Calculated properties

ZnHg₆Te₇ (R3m, #160) was studied in PBEsol, where its energy of formation equals -0.17 eV/atom. Within SevenNet-0 (machine-learned potential), GaScO₃ (Cmcm, #63) is found to have an energy of formation of -2.62 eV/atom. Within r2SCAN+D3(BJ), ReSSe (Pm, #6) is found to have an energy of formation of -0.37 eV/atom. SrRhO₃ (Imma, #74) was studied in r2SCAN, where its energy of formation equals -1.87 eV/atom. Within MACE-MPA-0 (machine-learned potential), Zn3CdS2Se2 (R-3m) is found to have an energy of formation of -0.46 eV/atom. Within BEEF-vdW, RbNa₅As₂ (Immm, #71) is found to have an energy of formation of -0.38 eV/atom. Within MACE-MPA-0 (machine-learned potential), SiSeS (P2/m, #10) is found to have an energy of formation of -0.16 eV/atom. Within HSE06, MgAg2SnS4 (I-42m) (remark: doubtful: it includes the strain energy of another functional's geometry) is found to have an energy of formation of -0.63 eV/atom. Within RPA@PBEsol, Ni3Ga (I4/mmm) (remark: doubtful: it includes the strain energy of another functional's geometry) is found to have an energy of formation of -0.28 eV/atom. Y₃Pd₂Hg₄ (C2/m, #12) was studied in PBEsol, where its energy of formation equals -0.65 eV/atom. Zn₃InAlSe₆ (R3, #146) was studied in HSE06, where its energy of formation equals -0.85 eV/atom. Within HSE06, HfZr3S6Se2 (R-3m) is found to have an energy of formation of -1.68 eV/atom. Within r2SCAN, LaAuSe₂ (Pc, #7) is found to have an energy of formation of -1.42 eV/atom. Within LDA, SbS₂H (R3m, #160) is found to have an energy of formation of 0.23 eV/atom. Hf₂VPb (P4/mmm, #123) was studied in HSE06 (remark: doubtful: it includes the strain energy of another functional's geometry), where its energy of formation equals -0.04 eV/atom. Within r2SCAN, LaCoH₅ (Immm, #71) is found to have an energy of formation of -0.47 eV/atom. Within PBEsol, InGaB5Sb7 (R3m) is found to have an energy of formation of 0.39 eV/atom. Within r2SCAN, TiSi₄C₅ (R3m, #160) is found to have an energy of formation of -0.30 eV/atom. Zn₂SeTe (P3m1, #156) was studied in PBEsol, where its energy of formation equals -0.49 eV/atom. CdAuP (P6₃/mmc, #194) was studied in TM, where its energy of formation equals 0.17 eV/atom. Within rSCAN, MgHgPb2P4 (I-4) (remark: doubtful: it includes the strain energy of another functional's geometry) is found to have an energy of formation of -0.05 eV/atom. Within r2SCAN, TiCoPtZn (I-4m2, #119) (remark: doubtful: it includes the strain energy of another functional's geometry) is found to have an energy of formation of -0.62 eV/atom. Within PBEsol, In₂Tl₂Al₃Sb₇ (R3m, #160) is found to have an energy of formation of 0.00 eV/atom. GaInAs₂ (Pmc2₁, #26) was studied in vdW-DF3-opt2, where its energy of formation equals -0.23 eV/atom.